Compound  Case  Method  Binding energy of the two layers [J/m²]
Ga2SeS  sheet, two layers, parallel, S over Se  PBE+D3(BJ)  0.196
Sb2SeTe2  nanosheet, two layers, turned 180°, Te over Se  PBE+D3(BJ)  0.236
CdInAlS4 (cadmium indium aluminum sulfide)  nanosheet, two layers, parallel, S over a deeper S  PBE+D3(BJ)  0.277
In2SeS  sheet, two layers, turned 180°, S over In  BLYP+D3(BJ)  0.567
BiSbSe2Te  nanosheet, two layers, parallel, Se over Bi  PBEsol+D3(BJ)  0.574
CdCl2 (cadmium chloride)  nanosheet, two layers, parallel, Cl over Cl  rev-vdW-DF2  0.113
MoTe2 (molybdenum ditelluride)  nanosheet, two layers, turned 180°, Te over Mo  rev-vdW-DF2  0.359
MoSTe  nanosheet, two layers, turned 180°, S over Mo  optB88-vdW  0.416